Simulation summary

Within transition-state theory on optB88-vdW//r²SCAN+rVV10, the reaction N-H* + MoCl5 → N-MoCl4* + HCl on aminated monoclinic HfO2(001) surface with 3.8 NH2 and 3.8 OH groups per nm² (all in bridging sites) (10 Pa gas pressure, 1.06 nm² cell) (remark: r2SCAN+rVV10 missed its lab check on sticking probabilities; other bonds change too; the adsorbed molecule has a nearly broken bond; the slab has a lower form; with estimated vibrations) is found to have a log₁₀ of the net reaction rate per surface site (s⁻¹) at 150 °C, side reactions ignored of 2.2, a log₁₀ of the net reaction rate per surface site (s⁻¹) at 250 °C, side reactions ignored of 3.9, a log₁₀ of the net reaction rate per surface site (s⁻¹) at 350 °C, side reactions ignored of 4.0 and a log₁₀ of the net reaction rate per surface site (s⁻¹) at 450 °C, side reactions ignored of 3.7.

The reaction Zr(NMe2)4 → C8H23N4Zr* + H* (by C-H scission; Zr(NMe2)4 = tetrakis(dimethylamido)zirconium) at a full inhibitor layer of aniline (bound by aniline → C6H6N* + ½ H2; 2.7 per nm²) on bare W(110) (1.48 nm² cell, gas at 10 Pa) was studied in transition-state theory on optB88-vdW//r²SCAN+rVV10 (remark: not checked against measurements; a product has no bond to the surface, and might desorb; an unconfirmed saddle; assumes that the H is carried off; with estimated vibrations), where its log₁₀ of the net reaction rate per surface site (s⁻¹) at 150 °C, side reactions ignored equals -6.9, its log₁₀ of the net reaction rate per surface site (s⁻¹) at 250 °C, side reactions ignored equals -6.9 and its log₁₀ of the net reaction rate per surface site (s⁻¹) at 350 °C, side reactions ignored equals -6.9.

Within rev-vdW-DF2//r²SCAN+rVV10, bis(hexafluoroacetylacetonato)copper adsorbed on a full inhibitor layer of (dimethylamino)trimethylsilane (bound by SiMe3(NMe2) → SiC5H14N* + ½ H2; 1.9 per nm²), less one molecule per cell, on clean Ru(0001) (1.57 nm² periodic slab model) (remark: not checked against measurements) is found to have an E_ads of the molecule (negative = bound) of -2.95 eV.

The reaction RuCpEt(CO)2 → Ru(C5H5)Et(CO)* + CO* (RuCpEt(CO)2 = dicarbonyl(cyclopentadienyl)(ethyl)ruthenium) at a full inhibitor layer of butanethiol (bound by BuSH → C4H9S* + ½ H2; 6.1 per nm²), less one molecule per cell, on clean Cu(111) (1.48 nm² periodic slab model) was studied in optB88-vdW//r²SCAN+rVV10 (remark: not checked against measurements), where its transition-state energy relative to the separated reactants equals 2.38 eV, its activation energy from the adsorbed state equals 3.11 eV, its inhibitor-induced shift in transition-state energy (inhibited minus uninhibited surface, each at its best site) equals 2.61 eV and its reaction energy with the products still adsorbed, referenced to the separated reactants equals 2.20 eV.

The reaction Si-H* + MoCl5 → Si-Cl* + MoHCl4 on 2×1 reconstruction of the Si0.5Ge0.5 (100) surface terminated with one hydrogen per dimerized atom (1.22 nm² periodic slab model) was studied in r²SCAN+rVV10 (remark: not checked against measurements; one random arrangement of the alloy), where its reaction energy with the products still adsorbed, referenced to the separated reactants equals -0.78 eV, its energy of the separated products relative to the separated reactants equals -0.19 eV and its desorption energy E_des of the gas-phase product equals 0.58 eV.

Within transition-state theory on r²SCAN+rVV10, the reaction [C6H6N]* + Ru(tmm)(CO)3 → [C6H6N]Ru(tmm)(CO)2* + CO (Ru(tmm)(CO)3 = tricarbonyl(trimethylenemethane)ruthenium) at a full inhibitor layer of aniline (bound by aniline + OH* → C6H6N* + H2O; 3.6 per nm²), less one molecule per cell, on model of the native oxide film on cobalt, wurtzite CoO(0001) with bridging OH at a surface density of 5.7 nm⁻² (10 Pa gas pressure, 1.40 nm² cell) (remark: not checked against measurements; a higher saddle may lie on the way; from a constrained structure, not a true saddle; the constraint may raise the top; with estimated vibrations) is found to have a log10 of the first-order pre-exponential factor for reaction of the adsorbed species in s⁻¹ at 250 °C of 11.9 and a log10 of the surface reaction rate constant relative to the adsorbed state, k in s⁻¹, T = 250 °C of -22.3.

The reaction C3H9Si* + H2O → C3H10OSi + H* at a full inhibitor layer of (dimethylamino)trimethylsilane (bound by SiMe3(NMe2) + H* → SiC3H9* + C2H7N; 2.5 per nm²) on disordered RuO2 on Ru(0001) with an OH density of 3.8 nm⁻² (ruthenium native-oxide model) (1.57 nm² periodic slab model) was studied in rev-vdW-DF2//r²SCAN+rVV10 (remark: r2SCAN+rVV10 missed its lab check on layers' densities and losses; a higher saddle may lie on the way; a lower path may exist; its electronic state is in doubt; one patch of a glass that a learned potential made), where its activation energy from the adsorbed state equals 1.91 eV and its transition-state energy relative to the separated reactants equals 1.16 eV.

(1-ethyl-1,4-cyclohexadiene)(ethylbenzene)ruthenium adsorbed on bare amorphous Al2O3 surface (1.11 nm² periodic slab model) was studied in transition-state theory on optB88-vdW//r²SCAN+rVV10 (remark: not checked against measurements; crowded by its periodic images; includes a rearrangement of the surface; one patch of a glass that a learned potential made), where its Arrhenius Ea for molecular desorption at 250 °C equals 1.94 eV, its log10 k_des (k_des in s⁻¹) for desorption of the intact molecule at 150 °C equals -4.2, its log10 k_des (k_des in s⁻¹) for desorption of the intact molecule at 250 °C equals 0.2, its log10 k_des (k_des in s⁻¹) for desorption of the intact molecule at 350 °C equals 3.2 and its log10 k_des (k_des in s⁻¹) for desorption of the intact molecule at 450 °C equals 5.4.

RuO4 adsorbed on clean Rh(111) (10 Pa gas pressure, 0.99 nm² cell) was studied in transition-state theory on optB88-vdW//r²SCAN+rVV10 (remark: not checked against measurements; a bond of the adsorbed molecule is much longer than in the gas; its electronic state is in doubt; r2SCAN+rVV10's magnetism here may be an artefact), where its log₁₀ of the equilibrium fractional surface coverage of the undissociated molecule at 250 °C, reactions excluded equals 0.0.

Within rev-vdW-DF2//r²SCAN+rVV10, the reaction O-H* + Mo(C6H6)2 → O-Mo(C6H6)(C6H6·H)* on a-TiO2 slab with 4.1 surface OH per nm² (1.46 nm² periodic slab model) (remark: r2SCAN+rVV10 missed its lab check on barriers; a lower path may exist; an electron probably moves on adsorption; one patch of a glass that a learned potential made; the adsorbed molecule is an ion; the path was followed in a higher electronic state) is found to have an activation energy from the adsorbed state of 1.58 eV.

Within optB88-vdW//r²SCAN+rVV10, the reaction [C8H17O3P]H* + MoCl5 → [C8H17O3P]MoCl4* + HCl at a full inhibitor layer of octylphosphonic acid (bound by OctPO3H2 → PC8H18O3* + ½ H2; 5.9 per nm²), less one molecule per cell, on clean Mo(110) (1.54 nm² periodic slab model) (remark: not checked against measurements; the reference layer relaxed to a lower form) is found to have an energy of the separated products relative to the separated reactants of 0.48 eV.

The reaction C5H13O2Si* + H2O → C5H14O3Si + H* at a full inhibitor layer of trimethoxy(propyl)silane (bound by Si(nPr)(OMe)3 → SiC5H13O2* + CH3O*; 1.3 per nm²) on clean (001) surface of C54-TiSi2 (1.57 nm² periodic slab model) was studied in RPBE//r²SCAN+rVV10 (remark: r2SCAN+rVV10 missed its lab check on layers' densities and losses; other bonds change too; the slab has a lower form), where its reaction energy with the products still adsorbed, referenced to the separated reactants equals -0.23 eV, its energy of the separated products relative to the separated reactants equals -0.79 eV and its desorption energy E_des of the gas-phase product equals -0.56 eV.

Within optB88-vdW//r²SCAN+rVV10, Mo(CO)6 adsorbed on a full inhibitor layer of pyridine (bound by pyridine → C5H4N* + ½ H2; 4.5 per nm²) on clean (100)-oriented TiN surface (1.78 nm² periodic slab model) (remark: not checked against measurements; its electronic state is in doubt) is found to have an E_ads of the molecule (negative = bound) of -0.59 eV.

Within transition-state theory on rev-vdW-DF2//r²SCAN+rVV10, the reaction O-H* + Ru(EtCp)(dmpd) → O-Ru(EtCp)* + Hdmpd (Ru(EtCp)(dmpd) = (2,4-dimethylpentadienyl)(ethylcyclopentadienyl)ruthenium) on amorphous MoO3 with 4.1 OH/nm² (model of the native oxide on Mo) (10 Pa gas pressure, 1.46 nm² cell) (remark: this method missed its lab check on sticking probabilities; an electron probably moves on adsorption; an upper limit; from a constrained structure, not a true saddle; its electronic state is in doubt; one patch of a glass that a learned potential made; the adsorbed molecule is an ion; with estimated vibrations) is found to have an activation energy for reaction out of the adsorbed state from the Arrhenius equation at 250 °C of 0.80 eV and a log10 of the surface reaction rate constant relative to the adsorbed state, k in s⁻¹, T = 250 °C of 4.1.

The reaction Ru(tmm)(CO)3 → RuC7H6O3* (in which the surface's O-H bond parts; Ru(tmm)(CO)3 = tricarbonyl(trimethylenemethane)ruthenium) at a full inhibitor layer of butanethiol (bound by BuSH + OH* → C4H9S* + H2O; 5.8 per nm²), less one molecule per cell, on hydroxylated hexagonal La2O3(0001) (10.0 OH/nm²) (10 Pa gas pressure, 1.20 nm² cell) was studied in transition-state theory on optB88-vdW//r²SCAN+rVV10 (remark: not checked against measurements; a higher saddle may lie on the way; an unconfirmed saddle; other bonds change too; the product can fall back, so it assumes a further step that takes 1 s; the slab has a lower form; the surface has many forms, and lower ones may exist; with estimated vibrations), where its log₁₀ of the net reaction rate per surface site (s⁻¹) at 150 °C, side reactions ignored equals -31.6, its log₁₀ of the net reaction rate per surface site (s⁻¹) at 250 °C, side reactions ignored equals -28.5 and its log₁₀ of the net reaction rate per surface site (s⁻¹) at 350 °C, side reactions ignored equals -26.3.

Within transition-state theory on rev-vdW-DF2//r²SCAN+rVV10, methoxo(methyl)bis(methylcyclopentadienyl)hafnium adsorbed on Si(100)(2×1) saturated with one OH/H pair per dimer (all OH on one side of the row) (10 Pa gas pressure, 1.18 nm² cell) (remark: not checked against measurements) is found to have a log₁₀ of the equilibrium fractional surface coverage of the undissociated molecule at 250 °C, reactions excluded of -7.8.

Dichlorobis(cyclopentadienyl)hafnium adsorbed on bare c-TaN(100) (distorted) (1.54 nm² periodic slab model) was studied in transition-state theory on optB88-vdW//r²SCAN+rVV10 (remark: not checked against measurements; a structure isn't fully relaxed; its electronic state is in doubt; the ideal slab's distortion is peculiar to this cell), where its Arrhenius Ea for molecular desorption at 250 °C equals 2.34 eV, its log10 k_des (k_des in s⁻¹) for desorption of the intact molecule at 150 °C equals -9.3, its log10 k_des (k_des in s⁻¹) for desorption of the intact molecule at 250 °C equals -3.9, its log10 k_des (k_des in s⁻¹) for desorption of the intact molecule at 350 °C equals -0.3 and its log10 k_des (k_des in s⁻¹) for desorption of the intact molecule at 450 °C equals 2.2.

The reaction O-H* + Si(NCO)4 → O-Si(NCO)3* + HNCO at a full inhibitor layer of (dimethylamino)trimethylsilane (bound by SiMe3(NMe2) + H* → SiC3H9* + C2H7N; 2.8 per nm²), less one molecule per cell, on amorphous SiO2 with 4.1 OH per nm² (1.45 nm² cell, gas at 10 Pa) was studied in transition-state theory on r²SCAN+rVV10 (remark: not checked against measurements; one patch of a glass that a learned potential made; the slab has a lower form; with estimated vibrations), where its activation energy for reaction out of the adsorbed state from the Arrhenius equation at 250 °C equals 1.52 eV, its log10 of the first-order pre-exponential factor for reaction of the adsorbed species in s⁻¹ at 250 °C equals 11.1, its log10 of the surface reaction rate constant relative to the adsorbed state, k in s⁻¹, T = 250 °C equals -3.5, its common logarithm of the rate coefficient for the reverse process (per second) at 250 °C equals -2.1 and its log10 of the fraction of impinging molecules that react at 250 °C equals -13.5.

Within optB88-vdW//r²SCAN+rVV10, tetrakis(ethylmethylamido)hafnium adsorbed on amorphous Si3N4 functionalized with fluorine at 4.3 atoms/nm² and NH at 4.3 groups/nm² (1.16 nm² periodic slab model) (remark: not checked against measurements; crowded by its periodic images; one patch of a glass that a learned potential made; the slab has a lower form) is found to have an E_ads of the molecule (negative = bound) of -1.53 eV.

The reaction O-H* + Ru(tmm)(CO)3 → O-Ru(CO)3(tmm·H)* (Ru(tmm)(CO)3 = tricarbonyl(trimethylenemethane)ruthenium) at a full inhibitor layer of aniline (bound by aniline + OH* → C6H6N* + H2O; 4.3 per nm²) on a-InGaZnO4 slab with 6.9 surface OH per nm² (1.16 nm² periodic slab model) was studied in HSE06-D3(BJ)//r²SCAN+rVV10 (remark: not checked against measurements; from a constrained structure, not a true saddle; one patch of a glass that a learned potential made; the slab has a lower form), where its transition-state energy relative to the separated reactants equals 3.24 eV, its activation energy from the adsorbed state equals 3.80 eV and its inhibitor-induced shift in transition-state energy (inhibited minus uninhibited surface, each at its best site) equals 2.90 eV.

The reaction O-H* + Ru(EtCp)(dmpd) → O-Ru(dmpd)* + EtCpH (Ru(EtCp)(dmpd) = (2,4-dimethylpentadienyl)(ethylcyclopentadienyl)ruthenium) on hydroxylated m-ZrO2(-111) with 4.5 bridging OH/nm² (1.33 nm² periodic slab model) was studied in optB88-vdW//r²SCAN+rVV10 (remark: not checked against measurements), where its reaction energy with the products still adsorbed, referenced to the separated reactants equals -0.18 eV, its energy of the separated products relative to the separated reactants equals 1.46 eV and its desorption energy E_des of the gas-phase product equals 1.64 eV.

The reaction Ru(EtCp)2 → Ru(EtCp)* + EtCp* (Ru(EtCp)2 = bis(ethylcyclopentadienyl)ruthenium) at a full inhibitor layer of aniline (bound by aniline + OH* → C6H6N* + H2O; 4.9 per nm²), less one molecule per cell, on OH-terminated wurtzite ZnO(0001) with a bridging hydroxyl density of 5.6 nm⁻² (10 Pa gas pressure, 1.44 nm² cell) was studied in transition-state theory on optB88-vdW//r²SCAN+rVV10 (remark: not checked against measurements; a structure isn't fully relaxed; a surface atom is drawn up, over an unknown barrier; from a constrained structure, not a true saddle; the final products' energy is unknown; the polar slab has an unscreened field; with estimated vibrations), where its log₁₀ of the net reaction rate per surface site (s⁻¹) at 150 °C, side reactions ignored equals -93.9, its log₁₀ of the net reaction rate per surface site (s⁻¹) at 250 °C, side reactions ignored equals -76.1 and its log₁₀ of the net reaction rate per surface site (s⁻¹) at 350 °C, side reactions ignored equals -64.0.

The initial uptake of Hf(NO3)4 with no inhibitor on bare cubic TaN(100), distorted versus amorphous SiO2 with 4.1 OH per nm² (precursor supplied at 10 Pa) was studied in transition-state theory on optB88-vdW//r²SCAN+rVV10 (no better than guessing on published processes) (remark: r2SCAN+rVV10 missed its lab check on sticking probabilities; first steps on ideal surfaces, not a film's selectivity; one patch of a glass that a learned potential made; the slab has a lower form; this approach missed its lab check on selectivity; uptake on TaN(100) may be too high), where its base-10 logarithm of the TaN(100)-to-SiO2 uptake rate ratio at 250 °C equals 2.4 and its base-10 logarithm of the TaN(100)-to-SiO2 uptake rate ratio at 350 °C equals 3.0.